{"compound": "AgAuLiPO4", "space_group": "I-4", "method": "MACE-MPA-0 (machine-learned potential)", "remark": "doubtful: the cell and its end members may not have kept one structure", "E_mix (ref. Ag₂LiPO₄ and Au₂LiPO₄, both I4̄) [meV atom⁻¹]": -1.176}